DFT-PBEsol run on Mo5Re in C2/m finished: calculated bandgap = 0.0 eV
DFT-r2SCAN run on Ni7AuSn8 in P-3m1 finished: elastic modulus C33 = 212.5 GPa, elastic modulus C44 = 75.77 GPa, νH = 0.310, isotropic aggregate VP = 4.575 km/s, transverse wave speed cT in a polycrystalline solid = 2.400 km/s, Debye temperature derived from elastic moduli = 306.8 K
rVV10 run on SiTe2 in Pa-3 finished: average volume per atom = 30 Å³/atom
DD-r2SCANH run on KNaBeGeCl₆ in R3, -2% (0001) biaxial strain finished: calculated minimum vertical band gap = 7.226 eV
DFT-PBEsol run on FeCo2Sn in P4/mmm, +1.6% biaxial strain in the (001) plane finished: lattice strain perpendicular to the (001) planes = -2.206 %
DFT-PBEsol run on Y₃Ni₄Si₄ in Immm finished: incompressibility = 135 GPa
DFT-r2SCAN run on SrC₂ in C2/m finished: electron effective mass m* = 0.53 m_0
rVV10 run on C₅H₈N₄O₄ in Cc, under an applied pressure of 4 GPa finished: lowest optical-branch frequency at the BZ center (negative for an imaginary mode) = 75.03 cm-1
DFT-HSE06 run on CuMn2InTe4 in I-42m finished: D_calc = 5.267 g/cm3, nearest-neighbor distance averaged over all atoms = 2.680 Å, lattice constant a = 6.303 Å, c = 12.68 Å, mean distance d_avg of the 4 nearest atoms from the Te site = 2.736 Å
DFT-r2SCAN run on La₄Ag₂PbGa in R-3m, +1.2% [11-20] uniaxial strain finished: average volume per atom = 29 Å³/atom
DFT-HSE06 run on TaAsSe in P4/nmm finished: electronic DOS in a window of about ±0.2 eV centered on the Fermi energy = 0.437 states/eV per atom
rev-vdW-DF2 run on NiC₂N₂SeS in Cm, magnetic moments in a 120° spiral finished: maximum atom-resolved spin moment = 1.184 μB